Q: What does GFN1-xTB (tight binding) give for W3MoS8 (P-6m2) (+1.5% biaxial strain in the (0001) plane)?
A: The cell volume per atom is 17.6 Å3/atom.

Q: What does SevenNet-0 (machine-learned potential) give for Pb2SnRuO6 (P4/mmm) (at 12 GPa)?
A: The cell volume per atom is 12.6 Å3/atom.